DFT results

Crystal  Theory  Remark  log10 rate constant (cm3 molecule-1 s-1, 100 °C, high-P limit)  log10 rate constant (cm3 molecule-1 s-1, 200 °C, high-P limit)  log10 rate constant (cm3 molecule-1 s-1, 300 °C, high-P limit)  log10 rate constant (cm3 molecule-1 s-1, 400 °C, high-P limit)
the gas-phase protolysis BCl3 + N2H4 → BCl2NHNH2 + HCl  transition-state theory with Eckart tunneling on PW6B95-D3(BJ)//ωB97X-D3(BJ)  the same calculation in ωB97M-V missed its lab check on rates  -15.1  -14.8  -14.6  -14.4
gas-phase ligand exchange between WF6 and BCl3 to form WClF5 and BCl2F  transition-state theory with Eckart tunneling on CCSD(T)//ωB97X-D3(BJ)  not checked against measurements; its basis overbinds saddles with such heavy atoms, so the barrier is probably too low  -24.9  -22.6  -21.0  -19.9
gas-phase ligand exchange Ni(CH2CHCH2)Cp + Zn(C2H5)2 → Ni(C2H5)Cp + Zn(CH2CHCH2)(C2H5)  transition-state theory with Eckart tunneling on ωB97M-V//ωB97X-D3(BJ)  not checked against measurements  -21.9  -19.1  -17.8  -17.5
the gas-phase silylation RuCl2(CO)3 + SiH4 → Ru(SiH3)Cl(CO)3 + HCl  transition-state theory with Eckart tunneling on r²SCAN-D4//ωB97X-D3(BJ)  not checked against measurements  -14.2  -14.0  -13.8  -13.7